{"formula": "Bi2Fe", "sg": "I4/mcm", "xc": "PET-OMat-S (machine-learned potential)", "lowest zone-center optical phonon frequency (negative if imaginary) [cm-1]": -69.54}
{"formula": "Se5SnZn4", "sg": "Imm2", "xc": "PBEsol", "lowest zone-center optical phonon frequency (negative if imaginary) [cm-1]": 16.60}